Within DFT-HSE06, V2Ga3 (C2/m) (on the lattice of V2Al3) is found to have a density of electronic states g(E) within roughly 0.2 eV on either side of the Fermi level of 0.240 states/eV per atom.
Cr2AlB (P63/mmc) (-0.8% uniaxial strain along [11-20]) was studied in optB86b-vdW, where its density of electronic states g(E) within roughly 0.2 eV on either side of the Fermi level equals 0.888 states/eV per atom.
K2AuBr2Cl2 (Cmmm) (-1% biaxial strain in the (001) plane) was studied in vdW-DF3-opt1, where its density of electronic states g(E) within roughly 0.2 eV on either side of the Fermi level equals 0.396 states/eV per atom, its strain energy equals 0.762 meV per atom and its average in-plane stress (σxx + σyy)/2 (tensile > 0) equals -0.436 GPa.
Ti2Pt2NiCuAl2 (P-4m2) was studied in DFT (LDA), where its density of electronic states g(E) within roughly 0.2 eV on either side of the Fermi level equals 0.646 states/eV per atom.